Calculated properties

As DB with one Al, one Ga and one In back bond near the Al2O3/As-terminated In0.5Ga0.5As(001) interface, 1.1 Å into the In0.5Ga0.5As from interface 1, the upper As-terminated (001) face of In0.5Ga0.5As against Al2O3, total charge +1, reaction: As-H + H in a bond of the channel → bare As + H2
functional: HISS
remark: one path at one site in one model; the bonds that change differ from those named; not checked against measurements
initial-state energy relative to an isolated neutral dangling bond, gas-phase H2 and a hole at the valence-band maximum of In0.5Ga0.5As: -0.78 eV
transition-state energy relative to an isolated neutral dangling bond, gas-phase H2 and a hole at the valence-band maximum of In0.5Ga0.5As: 0.84 eV
final-state energy EFS measured from the separated neutral dangling bond, gas-phase H2 and hole at the top of the In0.5Ga0.5As valence band: -0.44 eV